According to HSE, a complex of oxygen-site fluorine and zirconium-site germanium (F_O–Ge_Zr) in monoclinic zirconium dioxide in P21/c (charge 0, spin 1/2, on the O site with 3 Zr at a mean 2.09 Å, about C1 symmetry, nucleus: O with 3 Zr at 2.12 to 2.24 Å and 1 Ge at 2.23 Å, 2.23 Å from the atom with the most spin) (remark: this charge is never the stable one) has an isotropic ¹⁷O hyperfine coupling a of -85.0 MHz, an axial ¹⁷O hyperfine coupling b (A∥ = a + 2b) of -15.0 MHz, a quadrupole coupling eQVzz/h of ¹⁷O of -1.68 MHz, a field-gradient asymmetry η of 0.51, a net spin on the atom (in its Voronoi cell) of 0.102 electrons and a net s spin on the atom (in its PAW sphere) of 0.010 electrons. At the DD-PBE0 on HSE06 geometries level, N on O's site next to interstitial Ga in β-Ga2O3 in C2/m (charge +1, spin 1/2, on the O site with 3 Ga at a mean 1.87 Å, about Cs symmetry, nucleus: O with 3 Ga at 1.81 to 1.94 Å, 4.41 Å from the atom with the most spin, mean of 4 alike) (remark: this charge is never the stable one) shows an isotropic ¹⁷O hyperfine coupling a of -4.43 MHz, an axial ¹⁷O hyperfine coupling b (A∥ = a + 2b) of -0.37 MHz, a quadrupole coupling eQVzz/h of ¹⁷O of 5.28 MHz and a net spin on the atom (in its Voronoi cell) of 0.002 electrons.